amorphous SiO2 of ordinary density, built by bond switching, reaction Si-O + H2O → Si-OH + H-O of one molecule with one Si-O bond, at one 1.62 Å bond picked for a low transition state, with the attacked Si bonded to 4 O, and the leaving O to 2 Si at an angle of 122° to the bond by r²SCAN+rVV10 (remark: barely checked against measurements; the glass is a bond-switching model; probably about 0.2 eV too low, to judge by coupled cluster on molecules; the attacked bond doesn't fully break) -> E_TS (vs. free gas + empty glass) 0.28 eV, activation energy E_a from the lowest-energy pre-reaction state at the bond 0.89 eV